Calculated properties

crystal & symmetry & theory & bulk modulus B [GPa] \\
\hline
NiAsO3 & P1 & DFT-r2SCAN & 101 \\
1T-RhTe2 & P-3m1 & DFT-r2SCAN & 48 \\
Sn$_{15}$VTe$_{16}$ & Im$\bar{3}$m, #229 & r2SCAN+rVV10 & 47 \\
Zr$_{3}$TiSn$_{4}$O$_{12}$ & Pm, #6 & DFT-r2SCAN & 114 \\
Ba$_{2}$GdMoO$_{6}$ & C2/m, #12 & r2SCAN+U & 140 \\
Ca$_{2}$TiPt$_{7}$As$_{3}$ & I$\bar{4}$m2, #119 & DFT-r2SCAN & 146 \\
CaMn$_{3}$(P$_{2}$O$_{7}$)$_{2}$ & P2$_{1}$/c, #14 & r2SCAN+U & 91 \\
RbAlO$_{2}$ & Fd$\bar{3}$m, #227 & r2SCAN+rVV10 & 103 \\